First-principles data

With rev-vdW-DF2, we obtain for the band of the bend of OH bonded to Si (mixed with the Si-O stretch of OH bonded to Si; one mode per cell) at the reacting site before the step O-SiH3* + H2O → O-SiH2(OH)* + H2 (earlier: SiH3(NiPr2) binds at O-H and loses NiPr2 as HNiPr2) on α-cristobalite SiO₂(101) surface with 4.9 single silanol groups per nm² (cell area 1.6 nm²) (remark: such values missed their lab check in r2SCAN+rVV10) a harmonic vibrational wavenumber ν̃ of 861 cm⁻¹.
Calculations on substitutional nitrogen adjacent to substitutional tin (N_{Si}–Sn_{Si}) in elemental silicon (charge -1, Cs but nearly C3v symmetry, local vibrational mode: the 2nd highest of 2) with RPBE at r²SCAN's lattice yield a harmonic frequency calculated in the 64-atom host supercell with one k-point of 601 cm⁻¹.
With PBEsol at r²SCAN's lattice, we obtain for a nitrogen-for-oxygen substitution adjacent to a hydrogen interstitial defect (N_{O}–Hᵢ) in monoclinic zirconium(IV) oxide (charge 0, at a 3-fold site of O, C1 symmetry, local vibrational mode: the highest of 2, mainly a stretch of N-H) an ω_harm of 3240 cm⁻¹.
With DFT-r2SCAN, we obtain for a nitrogen-on-oxygen antisite defect adjacent to a nitrogen-on-oxygen antisite defect (N_{O}–N_{O}) in sinoite (disilicon dinitride oxide) (charge +2, C1 but nearly Cs symmetry, local vibrational mode: the 2nd highest of 2, in a phonon gap) (remark: its lab check passed, but had no case like this) an ω_harm of 843 cm⁻¹ and a harmonic LVM frequency (defect nitrogen pair as ¹⁵N¹⁵N instead of ¹⁴N¹⁴N) of 817 cm⁻¹.
Calculations on the band of the Ge-H stretch of GeH bonded to three Ge (one mode per cell) at the reacting site before the step AsH3(g) + H* → AsH2* + H2(g) (at a surface Ge atom) on H/Ge(111) (cell area 1.2 nm²) with r²SCAN+rVV10 yield a harmonic vibrational wavenumber ν̃ of 2044 cm⁻¹, a 0→1 transition wavenumber (Morse oscillator estimate) of 1962 cm⁻¹ and a harmonic band position after H → D exchange of 1455 cm⁻¹.
With PBEsol at r²SCAN's lattice, we obtain for Al on Hf's site next to interstitial H in HfO2 [Pca21] (charge -2, C1 symmetry, local vibrational mode: the highest of 3) a harmonic frequency calculated in the 96-atom host supercell with one k-point of 1490 cm⁻¹.
Calculations on C on O's site in α-Al2O3 [R-3c] (charge -2, C1 symmetry, local vibrational mode: the 2nd highest of 2) with DFT-r2SCAN (remark: its lab check passed, but had no case like this; may lie within the host's longitudinal optical band) yield an ω_harm of 916 cm⁻¹ and an ω_harm (¹²C → ¹³C at the defect's C) of 894 cm⁻¹.
With rev-vdW-DF2, we obtain for the band of the symmetric Si-C stretch of CH3 bonded to Si (mixed with the rock of CH3 bonded to Si; 2 modes per cell) at the reacting site after the step N-H* + SiMe3(NMe2) → N-SiMe2(NMe2)* + CH4 on NH₂/NH-terminated β-Si₃N₄(0001) (6.0 NH₂ nm⁻², 6.0 NH nm⁻²) (cell area 1.5 nm²) (remark: such values missed their lab check in r2SCAN+rVV10; the product may have lower forms) an intensity-weighted harmonic frequency ΣI_iω_i/ΣI_i of 674 cm⁻¹.
Calculations on a tantalum-for-hafnium substitution adjacent to a hydrogen interstitial defect (Ta_{Hf}–Hᵢ) in ordered Hf₀.₅Zr₀.₅O₂ [Pc, #7] (polar orthorhombic phase, Hf and Zr in alternate (001) planes, charge 0, C1 symmetry, local vibrational mode: the highest of 3, mainly a stretch of Ta-H) with DFT-r2SCAN yield an ω_harm of 1781 cm⁻¹ and a harmonic frequency with the defect's H replaced by D of 1268 cm⁻¹.
Calculations on B on C's site next to Cl on C's site in 4H-SiC [P63mc] (4H polytype, charge +2, Cs symmetry, local vibrational mode: the only one, mainly a stretch of Si-B) with HSE06 at r²SCAN's lattice (remark: may lie within the host's longitudinal optical band) yield an ω_harm of 994 cm⁻¹.
Calculations on a nitrogen-for-oxygen substitution adjacent to a gallium vacancy defect (N_{O}–Vac_{Ga}) in beta-gallium sesquioxide [C2/m, #12] (charge +3, at a 4-fold site of Ga and a 3-fold site of O, C1 but nearly Cs symmetry, local vibrational mode: the 2nd highest of 3) with PBEsol at r²SCAN's lattice (remark: its lab check passed, but had no case like this; the defect's name may not fit its relaxed structure) yield an ω_harm of 1005 cm⁻¹.
With DFT-PBEsol, we obtain for the band of the antisymmetric Mo-O stretch of O bonded to Mo (mixed with the twist of NH2 bonded to Al and Mo; one mode per cell) at the reacting site after the step N-H* + MoO2Cl2 → N-MoO2Cl* + HCl on NH₂/H-terminated AlN(10-10) (one NH₂ on each surface Al, one H on each surface N) (cell area 0.9 nm²) (remark: the product may have lower forms) a harmonic vibrational wavenumber ν̃ of 860 cm⁻¹.
With ωB97X-D3(BJ), we obtain for gaseous GaCl2Br (name: bromodichlorogallium) a harmonic vibrational wavenumber (mode 1 of 6, in increasing order) of 103 cm⁻¹, a harmonic vibrational wavenumber (mode 2 of 6, in increasing order) of 120 cm⁻¹, a harmonic vibrational wavenumber (mode 3 of 6, in increasing order) of 134 cm⁻¹, a harmonic vibrational wavenumber (mode 4 of 6, in increasing order) of 309 cm⁻¹, a harmonic vibrational wavenumber (mode 5 of 6, in increasing order) of 442 cm⁻¹ and a harmonic vibrational wavenumber (mode 6 of 6, in increasing order) of 479 cm⁻¹.
Calculations on B on Ge's site next to interstitial H in zinc-blende SiGe [F-43m] (an ordered alloy, charge 0, C3v symmetry, local vibrational mode: the 3rd highest of 6) with DFT-r2SCAN yield an ω_harm of 532 cm⁻¹, a harmonic frequency calculated in the 64-atom host supercell with one k-point of 551 cm⁻¹ and a harmonic wavenumber ν̃ after ¹¹B → ¹⁰B isotope substitution of the defect boron atom of 552 cm⁻¹.
Calculations on gaseous AlOF⁻ (doublet, anion of: fluorooxoaluminium) with ωB97X-D3(BJ) yield a harmonic vibrational wavenumber (mode 1 of 3, in increasing order) of 250 cm⁻¹, a harmonic vibrational wavenumber (mode 2 of 3, in increasing order) of 651 cm⁻¹ and a harmonic vibrational wavenumber (mode 3 of 3, in increasing order) of 997 cm⁻¹.
Calculations on an aluminum-for-silicon substitution adjacent to a hydrogen interstitial defect (Al_{Si}–Hᵢ) in hafnon (hafnium(IV) silicate) (charge 0, C1 symmetry, local vibrational mode: the highest of 4, mainly a stretch of O-H) with DFT-r2SCAN (remark: rough, as the stretch pulls hard on its neighbours) yield an ω_harm of 3384 cm⁻¹, a harmonic frequency with the defect's H replaced by D of 2462 cm⁻¹ and a harmonic vibrational frequency with ¹⁸O substituted for ¹⁶O at an O site 0.98 Å from the defect H atom of 3373 cm⁻¹.
Calculations on a nitrogen-for-oxygen substitution adjacent to a nitrogen-for-oxygen substitution (N_{O}–N_{O}) in indium gallium zinc oxide [P2/m, #10] (Ga and Zn ordered in rows, charge +3, C1 symmetry, local vibrational mode: the only one found about its light atoms, mainly a stretch of N-N) with HSE06 at r²SCAN's lattice (remark: its lab check passed, but had no case like this; further local modes may be missing) yield an ω_harm of 2000 cm⁻¹.
With DFT-r2SCAN, we obtain for a lithium-for-gallium substitution (Li_{Ga}) in gallium mononitride (charge 0, Cs but nearly C3v symmetry, local vibrational mode: the highest of 5, mainly a stretch of N-Li, in a phonon gap) (remark: its lab check passed, but had no case like this) an ω_harm of 486 cm⁻¹, a harmonic frequency with ⁶Li replacing ⁷Li at the defect's Li site of 493 cm⁻¹ and a harmonic LVM frequency for ¹⁵N instead of ¹⁴N at one nitrogen located 1.99 Å from the defect lithium of 477 cm⁻¹.